DFT results

Crystal  System  Theory  Remark  ΔE_r (each adsorbed species calculated separately) [eV]
the reaction CH3OH* → CH3O* + H* on Rh(111) precovered with 3.0 PF3 per nm²  1.01 nm² cell  optB88-vdW//rev-vdW-DF2  not checked against measurements  -0.05
reaction Ir(CH2CHCHCH)(Cp)* → Ir(Cp)* + CH2CHCHCH* on Ir(100)  -  RPBE//rev-vdW-DF2  this method puts whole depositions too far uphill  -1.00